{"formula": "a shorted capacitor of polar (Pca21) Hf0.5Zr0.5O2 (001) between O-ended IrO2(100) electrodes", "case": "8 cation planes thick, ordered alloy, rutile IrO2 strained to fit the film, abrupt single-domain model, polarization counted from cubic fluorite, with 1/2 O removed for each outermost cation at its top interface, polarized toward the top interface, at the interface that the polarization points toward", "xc": "r²SCAN+rVV10", "remark": "not checked against measurements; an electrode reconstructed; the film became distorted at an interface; the film reconstructed here", "N_contacts/A for Hf(film)–O(electrode) [per nm²]": 6.3, "minimum Hf(film)–O(electrode) interatomic distance d_min [angstrom]": 2.06, "average Hf(film)–O(electrode) contact distance [angstrom]": 2.16, "N_contacts/A for Hf(film)–Ir(electrode) [per nm²]": 8.8, "minimum Hf(film)–Ir(electrode) interatomic distance d_min [angstrom]": 2.62, "average Hf(film)–Ir(electrode) contact distance [angstrom]": 3.15}